Computed values

| crystal | symmetry | case | method | remark | result |
|---|---|---|---|---|---|
| delafossite ScCuO2 | R-3m, No. 166 | under biaxial strain of +2% in the (10-10) plane | PET-MAD-S 1.6 (machine-learned potential) | - | energy difference ΔE with respect to the unstrained lattice 10.35 meV per atom; average of the two in-plane principal stresses (tension taken as positive) 6.336 GPa |
| BeSO4 | I-4 | -2% biaxial strain in the (001) plane | SevenNet-l3i5 (machine-learned potential) | - | energy difference ΔE with respect to the unstrained lattice 1.397 meV per atom; average of the two in-plane principal stresses (tension taken as positive) -0.915 GPa |
| ordered Sc0.5In0.5N | P3m1, No. 156 | under biaxial strain of -1% in the (0001) plane | DFT (PBE) | - | energy difference ΔE with respect to the unstrained lattice 2.176 meV per atom; average of the two in-plane principal stresses (tension taken as positive) -2.230 GPa |
| Au | Fm-3m | -1.5% biaxial strain in the (110) plane | DFT (PBEsol) | doubtful | energy difference ΔE with respect to the unstrained lattice -0.390 meV per atom |